With r2SCAN+rVV10, we obtain for MoO₂Cl₂ on chlorinated monoclinic HfO₂(1̄11) with 2.3 terminal and 6.9 bridging Cl per nm² (adsorbed as the whole molecule, 0.76 per square nanometre) a shortest non-bonded adsorbate Mo to surface Cl distance of 3.36 Å, a largest change in Mo-O bond length on adsorption of 0.009 Å and a largest change in Mo-Cl bond length on adsorption of 0.005 Å.